Computed values

alpha-SnO [P4/nmm], N on O's site next to a vacancy of O, charge -1, atom: N with 4 Sn at 2.15 to 2.20 Å and 3 O at 2.77 to 2.78 Å, part of the defect; HSE06 ΔSCF on r2SCAN geometries (remark: such values missed their lab check); N 1s binding energy minus that of nitrogen substituting for oxygen in charge state -1: 0.12 eV
wurtzite GaN, pair made of a Li-for-Ga substitution and a H interstitial, charge -1, atom: N with 1 H at 1.01 Å and 3 Ga at 1.95 Å, 1.0 Å from the defect; r2SCAN ΔSCF (remark: such values missed their lab check); N 1s XPS chemical shift relative to the defect-free host: 0.52 eV; initial-state contribution to the N 1s core-level shift relative to the perfect crystal: 0.05 eV; final-state contribution to the N 1s core-level shift relative to the perfect crystal: 0.47 eV
Ru(0001)-(2×2) with 0.25 ML of O in hcp sites, N atom (bonded to 2 H and C, and to Ru of the surface) of intact adsorbed (3-aminopropyl)triethoxysilane, coverage = 0.57/nm2; r2SCAN ΔSCF on r2SCAN+rVV10 geometries (remark: not checked against measurements); core-level N 1s binding-energy shift (relative to N bonded to 2 H and C in gaseous APTES, after adding the adsorbate-free surface's work function): 0.33 eV; initial-state part of the N 1s shift (relative to N bonded to 2 H and C in gaseous APTES, after adding the adsorbate-free surface's work function): 3.14 eV; final-state (screening) part of the N 1s shift (relative to N bonded to 2 H and C in gaseous APTES, after adding the adsorbate-free surface's work function): -2.81 eV
hydroxylated anatase TiO2(001), with 4.7 terminal OH per nm², N atom (bonded to H and 2 C) of intact adsorbed imidazole, coverage 0.78 per nm²; r2SCAN ΔSCF on r2SCAN+rVV10 geometries (remark: not checked against measurements; the real surface's full reconstruction is left out); core-level N 1s binding-energy shift (relative to N bonded to H and 2 C in gaseous imidazole): 0.37 eV; initial-state part of the N 1s shift (relative to N bonded to H and 2 C in gaseous imidazole): 1.60 eV; final-state (screening) part of the N 1s shift (relative to N bonded to H and 2 C in gaseous imidazole): -1.23 eV
bare Cu(111), N atom (in C2H5N; bonded to 2 C, and to Cu of the surface) of the adsorbed product of the step NMe2* → MeN=CH2* + H* (earlier: NMe2 is adsorbed alone), coverage 1.14 per nm²; PBEsol ΔSCF on r2SCAN+rVV10 geometries (remark: not checked against measurements; the product may have lower forms); core-level N 1s binding-energy shift (relative to N bonded to H and 2 C in gaseous HNMe2, after adding the adsorbate-free surface's work function): -0.88 eV
amorphous SiO2 with 4.1 OH per nm², N atom (in C11H24HfN3; bonded to 2 C and Hf; one of 2 alike) of reacted HfCp(NMe2)3 (turned into C11H24HfN3 (with H from the slab, on O)), coverage 0.69 per nm²; HSE06 ΔSCF on r2SCAN+rVV10 geometries (remark: not checked against measurements; one small patch, and a learned potential made the glass; the surface is metastable, as it has a lower form; other products may be lower); N 1s core-level shift (CLS) vs. N bonded to 2 C and Hf in gas-phase CpHf(NMe2)3, averaged over 3 such atoms: -0.07 eV
Mo(110) surface with a 1/2 ML (2×1) oxygen overlayer in threefold sites, N atom (in C9H17N2Zr; bonded to 2 C and Zr) of reacted ZrCp(NMe2)3 (split into C9H17N2Zr (on Mo and O) and C2H6N (on Mo)), coverage = 0.89/nm2; RPBE ΔSCF on r2SCAN+rVV10 geometries (remark: not checked against measurements; other products may be lower); core-level N 1s binding-energy shift (relative to N bonded to 2 C and Zr in gaseous ZrCp(NMe2)3, a mean over 3 such atoms, after adding the adsorbate-free surface's work function): 0.10 eV
BN [F-43m], C on B's site next to Si on B's site, charge 0, atom: N with 1 C at 1.53 Å, 2 B at 1.53 Å and 1 Si at 1.70 Å, 1.5 Å from the defect; PBEsol ΔSCF on r2SCAN geometries (remark: such values missed their lab check); N 1s XPS chemical shift relative to the defect-free host: 0.39 eV
hydroxylated (1̄11) face of monoclinic-phase HfO₂ bearing 2.3 terminal and 2.3 bridging OH groups per square nanometer, N atom (bonded to 2 C and Al) of intact adsorbed Al(NMe2)3, coverage = 0.76/nm2; r2SCAN ΔSCF on r2SCAN+rVV10 geometries (remark: not checked against measurements); N 1s XPS chemical shift from N bound to 2 C and one Al in gas-phase Al[N(CH3)2]3: -1.28 eV; initial-state part of the N 1s shift (relative to N bonded to 2 C and Al in gaseous Al(NMe2)3): -0.50 eV; final-state (screening) part of the N 1s shift (relative to N bonded to 2 C and Al in gaseous Al(NMe2)3): -0.78 eV
Si₃N₄(0001) (β phase, OH: 6.0 nm⁻², NH: 6.0 nm⁻²), N atom (in C8H25N4Zr; bonded to H, 2 C and Zr) of reacted Zr(NMe2)4 (turned into C8H25N4Zr (with H from the slab, on O)), coverage = 0.67/nm2; r2SCAN ΔSCF on r2SCAN+rVV10 geometries (remark: not checked against measurements; the surface is metastable, as it has a lower form; other products may be lower); core-level shift (CLS) of N 1s relative to N with 2 C and one Zr as bonded neighbours in the isolated Zr(NMe2)4 molecule: 3.00 eV; initial-state N 1s binding-energy shift vs. N bound to 2 C and Zr in Zr(NMe2)4(g): 3.27 eV; final-state effect in the N 1s core-level binding energy shift with respect to N coordinated to 2 C and Zr in gas-phase TDMAZ: -0.27 eV
(0001)-oriented α-Al₂O₃ with its surface hydroxylated to 15.3 bridging OH per nm², N atom (in a molecule with no bond to the surface; bonded to C and N; accepting 2 H bonds from O) of intact adsorbed 1,2,4-triazole, coverage = 0.73/nm2; HSE06 ΔSCF on r2SCAN+rVV10 geometries (remark: not checked against measurements); core-level N 1s binding-energy shift (relative to N bonded to C and N in gaseous triazole): -1.41 eV
hydroxylated h-La₂O₃(0001) with 10.0 OH nm⁻², N atom (in C6H18N3Ta; bonded to 2 C and Ta; N-C 1.44 to 1.45 Å, N-Ta 2.04 Å) of the adsorbed product of the step O-H* + O-Ta(NMe2)4* → (O)2Ta(NMe2)3* + HNMe2 (earlier: Ta(NMe2)5 binds at O-H and loses NMe2 as HNMe2), coverage = 0.83/nm2; HSE06 ΔSCF on r2SCAN+rVV10 geometries (remark: not checked against measurements; one of several forms of this termination; the surface is metastable, as it has a lower form; the product may have lower forms; a little less sure, as it converged slowly); N 1s core-level shift referenced to N with 2 C neighbours and one Ta neighbour in Ta(NMe2)5 vapour, averaged over 5 such atoms: -1.69 eV